Calculated properties

Compound, Space group, Method, Formation energy [eV atom⁻¹]
SrCaAgAu, F-43m, DFT-r2SCAN, -0.5
CsPrP4O12, "P21, #4", DFT-r2SCAN, -2.7